Q: What does DFT-PBEsol give for ScZr9In2 (space group P4/mmm)?
A: The electronic density of states near the Fermi level (within about 0.4 eV) is 1.108 states/eV per atom.

Q: What does optPBE-vdW give for Cl substituting for O (6-fold site) in Na2MgIrO4 (space group P2/m) (1 in 16)?
A: The electronic density of states near the Fermi level (within about 0.4 eV) is 0.428 states/eV per atom, the spin polarization near the Fermi level is -20.84 %, the total spin moment ms of the cell is 2.022 Bohr magnetons and the maximum local spin moment is 0.430 Bohr magnetons.

Task: estimate the DFT-r2SCAN result for Pt substituting for Ir in TaMoIr2 (space group P4/mmm) (1 in 16).
Answer: electronic density of states near the Fermi level (within about 0.4 eV) 0.687 states/eV per atom

Q: What does rMS-RPBEl give for Ag substituting for Pt in Fe2Pt (space group Fd-3m) (1 in 8)?
A: The electronic density of states near the Fermi level (within about 0.4 eV) is 0.590 states/eV per atom, the spin polarization near the Fermi level is -29.39 %, the total spin moment ms of the cell is 46.54 Bohr magnetons and the maximum local spin moment is 2.756 Bohr magnetons.

Q: What does DFT-PBEsol give for a v_Se[0] center (4-fold site) in rhombohedral Sc1 Se8 Zr4 (space group R-3m, No. 166) (calculated in a cell of 26 atoms)?
A: The electronic density of states near the Fermi level (within about 0.4 eV) is 0.471 states/eV per atom.

Q: What does optB88-vdW give for an As_i[0] center in monoclinic As2 Bi1 La4 (space group P21/m, No. 11) (calculated in a cell of 28 atoms)?
A: The electronic density of states near the Fermi level (within about 0.4 eV) is 0.754 states/eV per atom.

Q: What does BEEF-vdW give for BaSrRh2Co2Sn4 (space group Imma)?
A: The electronic density of states near the Fermi level (within about 0.4 eV) is 0.822 states/eV per atom.

Q: What does DFT (LDA) give for Bi substituting for Sn in NpIrSn (space group P-62m) (1 in 9)?
A: The electronic density of states near the Fermi level (within about 0.4 eV) is 2.223 states/eV per atom, the spin polarization near the Fermi level is 84.71 %, the total spin moment ms of the cell is 30.53 Bohr magnetons and the maximum local spin moment is 3.283 Bohr magnetons.

Q: What does r2SCAN+rVV10 give for a Ge_Ru[0] center in tetragonal Ca2 Ge2 Ni1 Ru1 (space group P-4m2, No. 115) (calculated in a cell of 24 atoms)?
A: The electronic density of states near the Fermi level (within about 0.4 eV) is 0.529 states/eV per atom.

Q: What does vdW-DF2 give for Ti5Nb (space group P2/m)?
A: The electronic density of states near the Fermi level (within about 0.4 eV) is 1.698 states/eV per atom.

Task: estimate the DFT-r2SCAN result for an Al_Pt center in hexagonal Ge1 Pt2 Y1 (space group P63/mmc, No. 194) (1-in-16 replacement).
Answer: electronic density of states near the Fermi level (within about 0.4 eV) 0.383 states/eV per atom

Task: estimate the DFT-PBEsol result for rhombohedral In2 Mn1 Mo1 O6 (space group R3, No. 146).
Answer: electronic density of states near the Fermi level (within about 0.4 eV) 0.323 states/eV per atom, spin polarization near the Fermi level 79.44 % and maximum local spin moment 4.254 Bohr magnetons